Ti2Sc2O7 in C2/m, No. 12 was studied in Boltzmann equation in r2SCAN, where its proportion of κ_L due to wave-like phonon tunnelling at room temperature (Boltzmann equation, r2SCAN) equals 8.00 %, its anisotropy factor κ_lat(max)/κ_lat(min) at room temperature from the BTE with the r2SCAN meta-GGA equals 1.21, its 300 K lattice thermal conductivity (LTC) in the lowest-κ direction from r2SCAN Boltzmann transport calculations equals 6.42 W/(m·K), its mean phonon Γ/ω at room temperature (r2SCAN BTE) equals 2.90 % and its lattice thermal conductivity (κ_xx + κ_yy + κ_zz)/3 at room temperature in r2SCAN equals 6.93 W/(m·K).